Mo4S7Se [Cm]
functional: r2SCAN+rVV10
computed band-gap energy: 0.8 eV

GeSb$_{2}$SeTe$_{3}$, nanosheet, uniaxial ε = +1% along the shortest lattice translation
functional: PBE0@PBE
computed band-gap energy: 1.6 eV